First-principles data

LAK on r2SCAN geometries gives an In atom (bonded to 5 O; 3.38 Å from the defect) at interstitial H (charge -1; as H on metal; nearest metals In at 1.8 Å, In at 1.9 Å, Zn at 2.7 Å, Zn at 3.4 Å and In at 3.4 Å) in amorphous 5:1:3 indium-gallium-zinc oxide (remark: such values missed their lab check, which had only other elements; a learned potential made the glass; usually not the lowest form at this charge; includes a lasting rearrangement of the glass) a quadrupole coupling C_Q of ¹¹⁵In of 178 MHz.

transition-state theory with Eckart tunneling on r2SCAN-D4//ωB97X-D3(BJ) gives Nb(CH3O)5 + NH2 → Nb(CH3O)4(HCHO) + NH3 (abstraction, gas phase) (remark: not checked against measurements; overstated, as the saddle lies below the reactants) a log10 of the rate constant in cm³ molecule⁻¹ s⁻¹ (100 °C, high-pressure limit) of -9.4, a log10 of the rate constant in cm³ molecule⁻¹ s⁻¹ (200 °C, high-pressure limit) of -10.0, a log10 of the rate constant in cm³ molecule⁻¹ s⁻¹ (300 °C, high-pressure limit) of -10.6 and a log10 of the rate constant in cm³ molecule⁻¹ s⁻¹ (400 °C, high-pressure limit) of -11.0.

r2SCAN on HSE06 geometries predicts that the Mg_C-V_C complex in cubic diamond (C) (paramagnetic S = 3/2 center, net charge -1, roughly C2h geometry) (remark: the ground state is unsure) has a net spin on all the C atoms of 2.89 electrons and a net spin on all the Mg atoms of 0.11 electrons.

RPBE//r2SCAN+rVV10 gives the reaction N(surface) + 3/2 Cl2(g) → 3 Cl(surface) + 1/2 N2(g) on originally bare ZrN(100) in which 4.8 N per nm² were replaced by 3 Cl apiece (simulation cell with a 0.84 nm² cross-section parallel to the surface) (remark: not checked against measurements; a rebuilt layer, which a real surface needn't reach) a mean reaction energy (from zero up to this coverage) of -3.91 eV.

DD-r2SCAN gives the S_O-O_i complex in α-quartz SiO2 (charge-state-specific ground-state geometry) (remark: not checked against measurements) a lowest principal value of the elastic dipole (positive if it expands the crystal) (charge -2, Fermi level at the valence band top) of 9.7 eV, a middle principal value of the elastic dipole (positive if it expands the crystal) (charge -2, Fermi level at the valence band top) of 11.5 eV and a highest principal value of the elastic dipole (positive if it expands the crystal) (charge -2, Fermi level at the valence band top) of 18.6 eV.

r2SCAN+rVV10 predicts that pyridine adsorbed on β-Si3N4(0001) with 6.0 Cl and 6.0 NH per nm² (undissociated, 0.67 molecules/nm²) has a net Bader charge on the adsorbate of 0.01 e and a vacuum level shift on adsorption of -0.28 eV.

r2SCAN ΔSCF on HSE06 geometries predicts that a Si atom (bonded to 4 C at 1.85 to 1.93 Å; 1.8 Å from the defect's centre; 1.4 Å into the 4H-SiC from the interface at the C face (000-1) of 4H-SiC) at a C dangling bond (backed by three Si) (charge 0; spin moment 1 μB; 1.0 Å into the 4H-SiC from the interface at the C face (000-1) of 4H-SiC) in a stack of N-incorporated SiO2 on the polar surfaces of 4H-SiC (remark: atoms' shifts narrowly missed their lab check; one small model of the interface; the mean of any spin-split line; the frozen core made Si's shifts 12% too large in test molecules) has a core-level Si 2p binding-energy shift (relative to the mean line inside the 4H-SiC without the defect) of 0.19 eV.

r2SCAN molecular dynamics predicts that the recoil ejection of HfF from the surface of m-HfO2(-111) surface, modified from bare by replacing O with 2 F (1.5 nm⁻²) (E_kick = 25.41 eV away from the surface along its normal, on HfF as a whole incl. bridging ligands, single run, 6 Hf-O and 1 F-Hf anchoring bonds, Hf 1.93 Å below the topmost atom, 1.31 nm² cell, 0 K, fragment tracked as kicked atoms with attached ligands, dissociated ones removed) has a rise of the departing fragment (at 10.3 fs) of 0.51 Å, a rise of the departing fragment (at 21.68 fs) of 1.03 Å, a rise of the departing fragment (at 33.74 fs) of 1.56 Å, a rise of the departing fragment (at 46.84 fs) of 2.08 Å, a rise of the departing fragment (at 59.18 fs) of 2.53 Å and a rise of the departing fragment (at 73.9 fs) of 3.02 Å.

HSE06-D3(BJ)//r2SCAN+rVV10 predicts that the reaction PH2* + H* → PH* + H2(g) (elimination from an adsorbed fragment; the group's H leaves with the other site's H) at neighbouring atoms of two dimers in one row (Ge-PH2 and Ge-H) on otherwise H-terminated Ge(001)-(2×1) (cell cross-section 2.56 nm² parallel to the surface) (remark: not checked against measurements; a spin crossing wasn't calculated; its electronic state is in doubt; the path's product lies well above the lowest) has a reverse barrier (from the adsorbed products) of 0.05 eV.

DFT (r2SCAN) gives the C_O-La_Zr complex in ordered Hf0.5Zr0.5O2 [Pc, no. 7] (atomically ordered alloy, global-minimum geometry for each charge state q) (remark: its two charges lie on unlike sites or axes; not checked against measurements) a transition level above valence band (0/-1) of 2.55 eV, a pressure coefficient of the transition level's height above the valence band (0/-1) of 5 meV/GPa and a pressure coefficient of the transition level's depth below the conduction band (0/-1) of 8 meV/GPa.

TASK on r2SCAN geometries gives InP (F-43m) with Sc on 6.25% of the In sites (1.2×10²¹ cm⁻³) (periodic array of neutral dopants, at the undoped r2SCAN+rVV10 lattice, no spin-orbit coupling) (remark: not checked against measurements) a shift of the valence band edge on doping (aligned at the host's cores) of -0.140 eV, a spectral weight kept by the valence band edge of 91 %, a share of the valence band edge on Sc of 4.5 %, a shift of the conduction band edge on doping (aligned at the host's cores) of 0.150 eV, a spectral weight kept by the conduction band edge of 93 % and a share of the conduction band edge on Sc of 0.4 %.

rev-vdW-DF2 gives lattice diffusion of Ru in Cu (remark: the same calculation in r2SCAN missed its lab check) an energy of the substitutional Ru above the most stable state of Ru there of 0.00 eV and an energy of the pair of substitutional Ru and a vacancy on Cu sites above the most stable state of Ru there of 1.09 eV.

harmonic transition-state theory on optB88-vdW//rev-vdW-DF2 predicts that the step SiI3CH3* → CH3* + SiI3* on the (131) surface of C54-TiSi2 (a < b < c) with Si/Ti termination (remark: the same calculation in rev-vdW-DF2 missed its lab check on barriers; an adsorbate has partly split; it probably has a faster way to split; only an estimate, as no saddle converged) has a log10 of the forward rate constant in s⁻¹ (200 °C) of 5.7, a log10 of the forward rate constant in s⁻¹ (300 °C) of 6.9 and a log10 of the forward rate constant in s⁻¹ (400 °C) of 7.7.

ωB97M-V//r2SCAN+rVV10 predicts that CO/InAs(110), clean surface (undissociated, 0.64 molecules/nm²) (remark: the same calculation in r2SCAN+rVV10 missed its lab check) has an adsorption energy (negative if bound) of -0.32 eV.

HSE06 on r2SCAN geometries predicts that an Co atom dissolved interstitially in amorphous Sc2O3 (charge q = +1, EF − E_VBM = Eg/2, mean of the per-cell minimum-energy sites) (remark: not checked against measurements; a learned potential made the glass) has a solution energy (against a free Co atom) of -2.77 eV.

PBEsol on rescaled r2SCAN geometries gives the N-S pair (interstitial N and S on Ru's site) in Ru [P63/mmc] (96-site supercell, 4.33 Å apart, sharing 1 host neighbour, N beside 5 Ru) (remark: not checked against measurements; the interaction reaches far, so further shells and periodic images may matter) a binding energy (positive if they attract) of 0.343 eV.

rev-vdW-DF2 gives the reaction CH3CHCH2* → CH3CHCH* + H* on Al/Ru-terminated RuAl(110) a C-H distance in the transition state (breaking bond) of 1.57 Å, a magnitude of the transition state's imaginary frequency (rigid slab) of 771 cm-1, a net Bader charge on the adsorbate in the transition state of -0.58 e and a zero-point correction to the forward barrier of -0.13 eV.

hybrid DFT (HSE06) predicts that interstitial Ag in α-Al2O3 [R-3c] (in its lowest form at each charge) (remark: the same atoms are lower as another defect; not checked against measurements) has a relaxation volume (charge +1, Fermi level at the valence band top) of 18.5 Å³, a relaxation volume (charge +1, Fermi level at the conduction band bottom) of 26.7 Å³, a slope of the formation energy with tensile biaxial strain in the (001) plane (charge +1, Fermi level at the valence band top) of -273 meV/% and a slope of the formation energy with tensile strain under uniaxial stress along [100] (charge +1, Fermi level at the valence band top) of -96 meV/%.

DD-PBE0 on r2SCAN geometries gives an Mo atom dissolved interstitially in amorphous Hf2Si2O5N2 (charge q = +3, EF − E_VBM = Eg/2, mean of the per-cell minimum-energy sites) (remark: not checked against measurements; a learned potential made the glass) a solution energy (against a free Mo atom) of -3.60 eV.

ωB97M-V/SMD//B3LYP-D4 gives the first intermediate in the aqueous cleavage of the Si-N bond of Si(NH2)F2-NHSiH3 (a cluster model of silicon nitride) by two HF (3 further explicit waters, etchant at 1 mol/L, its parts already together, associative path; at this point: adduct) a Si-N Wiberg bond order (bond to the leaving group) of 0.77, an intrinsic atomic orbital charge on the central Si of 1.96 e and an intrinsic atomic orbital charge on the leaving N of -1.18 e.

r2SCAN ΔSCF predicts that an In atom (with a share of the trapped electrons; neighbours O at 2.08, 2.19, 2.31 and 2.38 Å; nearest metal Ga at 2.71 Å; 3.11 Å from the defect) at an O vacancy holding one H (charge -1; as H on metal; the missing O was bonded to 1 In and 2 Ga; nearest metals Ga at 1.9 Å, In at 2.0 Å, Ga at 2.5 Å, Zn at 2.7 Å and In at 3.1 Å) in amorphous 1:2:1 indium-gallium-zinc oxide (remark: not checked against measurements; a learned potential made the glass; metals trap two of the electrons, and in HSE06 such forms are almost never as stable as charge +1; includes a lasting rearrangement of the glass; without the cell's charged background, about 0.2 eV higher per unit of positive charge) has a core-level In 3d binding-energy shift (relative to its element's mean in the defect-free film) of -0.30 eV.

hybrid DFT (HSE06) gives the point defect C_O in A-type La2O3 (N↑ − N↓ equivalent to 0 μB at q = +4 and 1 μB at q = +3, higher-lying local minimum at q = +4) (remark: one charge is never the lowest (negative U); such barriers missed their lab check, and real ones can be far lower) a Marcus capture barrier (electron capture at charge +4) of 0.30 eV.

rev-vdW-DF2 gives Si3H8 adsorbed on Si-terminated PtSi(011) (axes b < a < c) precovered with 15.8 Si per nm² (1.58 nm² cell) (remark: the search may have missed a lower arrangement of the layer) a net Bader charge on the adsorbate of -0.05 e, a work function change on adsorption of -0.06 eV and a highest harmonic wavenumber of the adsorbate of 2151 cm-1.

r2SCAN-D4//ωB97X-D3(BJ) gives the reactant complex (RC) of the protolysis Ta(CH3O)3(NH2)2(g) + NH3(g) → Ta(CH3O)2(NH2)3(g) + CH3OH(g) (singlet state) (remark: not checked against measurements) an enthalpy at 298 K relative to the separated reactants of -38.2 kJ/mol.